Simulation summary

Q: What does HSE06 give for the (110) surface of Ba2CoMoO6 [Fm-3m] (ending in 2 O over Ba2CoMoO2, from the bulk band edges)?
A: The ionization energy is 6.22 eV.

Q: What does r2SCAN give for the (101) surface of LiBiF4 [I41/a] (ending in F over Li, from the bulk band edges)?
A: The ionization energy is 7.85 eV.

Q: What does HSE06 give for the cubic Zn$_{4}$Te$_{3}$Se(100) surface [P-43m] (outermost layer a half layer of Zn, subsurface 2 Te, from the bulk band edges)?
A: The ionization energy is 5.46 eV.

Q: What does HSE06 give for the (011) surface of Ba3Sr4O7 [Immm] (ending in half a plane of O over Sr, O, Sr, O and Ba, from the bulk band edges)?
A: The ionization energy is 4.25 eV.

Task: estimate the r2SCAN+rVV10 result for the (11-20) surface of InGaAsP [R3m] (ending in InGaAsP over InGaAsP, from the bulk band edges).
Answer: ionization energy 4.88 eV

Task: estimate the HSE06 result for the trigonal GaAlN$_{2}$(10-10) surface [P3m1] (outermost layer AlN, subsurface GaN, from the bulk band edges).
Answer: ionization energy 6.53 eV

Q: What does r2SCAN give for the kesterite Cu$_{2}$BeSnSe$_{4}$(102) surface (outermost layer Se, subsurface Cu$_{2}$BeSnSe, from the bulk band edges)?
A: The ionization energy is 5.45 eV.

Task: estimate the HSE06 result for the orthorhombic Cs$_{2}$Al$_{2}$As$_{2}$O$_{7}$(110) surface [Imm2] (outermost layer a half layer of CsO$_{2}$, subsurface As, from the bulk band edges).
Answer: ionization energy 6.50 eV

Task: estimate the HSE06 result for the trigonal GeSb$_{4}$Se$_{7}$(0001) surface [P-3m1] (outermost layer Se, subsurface Sb, Se and Sb, from the bulk band edges).
Answer: ionization energy 5.16 eV

Task: estimate the r2SCAN+U result for the orthorhombic CoSn$_{2}$O$_{5}$(100) surface [Cmcm] (outermost layer CoSn$_{2}$O$_{5}$, subsurface CoSn$_{2}$O$_{5}$, from the bulk band edges).
Answer: ionization energy 5.87 eV

Q: What does HSE06 give for the (100) surface of cubic perovskite CsHgF3 [Pm-3m] (ending in HgF2 over CsF, from the bulk band edges)?
A: The ionization energy is 6.88 eV.

Task: estimate the r2SCAN result for the fergusonite GdTaO$_{4}$(010) surface [C2/c] (outermost layer 2 O, subsurface Gd, from the bulk band edges).
Answer: ionization energy 7.69 eV

Q: What does HSE06 give for the double perovskite NaLa$_{2}$IrO$_{6}$(001) surface (outermost layer 1.5 O (out of 2 O), subsurface NaIr, from the bulk band edges)?
A: The ionization energy is 5.38 eV.

Task: estimate the HSE06 result for the tetragonal Lu$_{2}$Si$_{2}$O$_{7}$(101) surface [P4$_{3}$2$_{1}$2] (outermost layer O, subsurface O, from the bulk band edges).
Answer: ionization energy 8.47 eV

Task: estimate the r2SCAN result for the pyrite-type ZnS$_{2}$(110) surface (outermost layer S, subsurface Zn (out of Zn$_{2}$S$_{2}$) and S, from the bulk band edges).
Answer: ionization energy 5.59 eV

Q: What does HSE06 give for the hexagonal LiClO$_{4}$·3H$_{2}$O(10-10) surface [P6$_{3}$mc] (outermost layer 2 O, subsurface ClOH$_{2}$, from the bulk band edges)?
A: The ionization energy is 9.14 eV.

Q: What does r2SCAN give for the monoclinic Ge$_{2}$TeS(10-1) surface [P2$_{1}$/m] (outermost layer Te, subsurface Ge, from the bulk band edges)?
A: The ionization energy is 4.59 eV.

Q: What does r2SCAN give for the tetragonal Ba$_{2}$YCu$_{3}$O$_{6}$(103) surface (outermost layer O, subsurface O and O, from the bulk band edges)?
A: The ionization energy is 4.37 eV.

Task: estimate the HSE06 result for the (100) surface of RhTaO4 [I41md] (ending in O over RhTaO2, from the bulk band edges).
Answer: ionization energy 7.51 eV

Task: estimate the r2SCAN result for the tetragonal Ti$_{3}$Pt$_{4}$Bi$_{2}$Sb$_{2}$(001) surface [I-42m] (outermost layer a half layer of Pt, subsurface TiBi$_{2}$, from the bulk band edges).
Answer: ionization energy 4.66 eV

Q: What does r2SCAN+rVV10 give for the (211) surface of La3Au3Bi4 [I-43d] (ending in Au over Bi, from the bulk band edges)?
A: The ionization energy is 4.70 eV.

Task: estimate the HSE06 result for the orthorhombic GeVO$_{4}$(100) surface [Cmmm] (outermost layer O, subsurface GeVO$_{2}$, from the bulk band edges).
Answer: ionization energy 8.05 eV

Q: What does HSE06 give for the (013) surface of ZnIn3AsTe4 [P1] (ending in Te over ZnIn2AsTe, from the bulk band edges)?
A: The ionization energy is 5.62 eV.

Task: estimate the r2SCAN result for the tetragonal RuGa$_{3}$(001) surface [P4$_{2}$/mnm] (outermost layer a half layer of Ga, subsurface Ga, from the bulk band edges).
Answer: ionization energy 4.45 eV